Calculated properties

We ran r2SCAN+rVV10 on Ruddlesden-Popper Sr3Zr2O7 ((001) film at +2% biaxial strain, space group Cmc21, the ideal Ruddlesden-Popper cell's axes a ≤ b) (remark: not checked against measurements) and found that its site-averaged Zr polar displacement δ_a is 0.029 Å, its mean Zr polar displacement along the b axis is 0.029 Å and its mean Zr polar displacement ⟨u_c⟩ is 0.000 Å.
We ran r2SCAN+rVV10 on perovskite-type SrZrO3 in which calcium replaces 4 of the strontium atoms in 8 formula units (single SQS, zero stress, space group Pm, pseudocubic axes a ≤ b ≤ c) (remark: not checked against measurements; the perovskite cell's tilts and polarity may come from its cation order; includes local shifts around the defects) and found that its site-averaged Zr polar displacement δ_a is 0.000 Å, its mean Zr polar displacement along the b axis is 0.007 Å and its mean Zr polar displacement ⟨u_c⟩ is 0.008 Å.